DFT results

HSE06 run on BeZnS2(110) slab in Pmn21, film thickness 9.7 Å finished: EA = 3.18 eV
HSE06 run on lacunar spinel V4GaSe8 in F-43m, (001) surface, 15.1 Å film finished: maximum spin magnetic moment on a single atom = 2.039 μB
HSE06 run on UCu2P2O10 in C2/m (remark: doubtful) finished: computed largest energy gap near the Fermi level = 3.819 eV
PBEsol run on CsMg2Cd2As3 in Pmmm, Al substituting for Cd, 1 in 8 (remark: doubtful) finished: substitution energy E_sub = 0.02 eV